Crystal  Symmetry  Theory  Result
Co5Pd2  R-3m  PET-OMat-S (machine-learned potential)  shear modulus (Hill average) 86.43 GPa; Young's modulus (Hill average) 224.2 GPa; elastic constant C11 328.7 GPa; elastic constant C12 133.4 GPa; elastic constant C13 98.52 GPa; elastic constant C33 339.6 GPa
LaSi2TaO8  I-4m2  PBE  shear modulus (Hill average) 68.15 GPa; Young's modulus (Hill average) 181.3 GPa; elastic constant C11 321.6 GPa; elastic constant C12 47.08 GPa; elastic constant C13 120.0 GPa
ordered Mg0.4Cd0.2Hg0.4S0.4Te0.6  Cm  SevenNet-0 (machine-learned potential)  shear modulus (Hill average) 12.15 GPa; Young's modulus (Hill average) 32.99 GPa; highest zone-centre vibration of the computed cell 288.6 cm⁻¹; energy of mixing from Cd3Hg2S2Te3 and Mg3Hg2S2Te3 in the Cm structure -2.404 meV/atom
Cd4MgZnSe2Te4  P3m1  PET-OMAD-S (machine-learned potential)  shear modulus (Hill average) 14.79 GPa; Young's modulus (Hill average) 39.83 GPa; elastic constant C11 66.84 GPa; elastic constant C12 33.12 GPa; elastic constant C13 29.26 GPa; elastic constant C33 71.96 GPa